{"compound": "Mg3ZnSe4", "space_group": "P-43m", "method": "strained cells' levels (r²SCAN, without spin-orbit coupling)", "hole deformation potential [eV]": 1.2}
{"compound": "MgSb4Te7", "space_group": "P-3m1, trigonal", "method": "strained cells' levels (r²SCAN, without spin-orbit coupling)", "hole deformation potential [eV]": 5.8}
{"compound": "B2AsP", "space_group": "I-42d, tetragonal", "method": "strained cells' levels (r²SCAN, without spin-orbit coupling)", "hole deformation potential [eV]": 4.1}
{"compound": "ordered Mg0.5Zn0.5SiSb2", "space_group": "I-4, tetragonal", "method": "strained cells' levels (r²SCAN, without spin-orbit coupling)", "hole deformation potential [eV]": 1.8}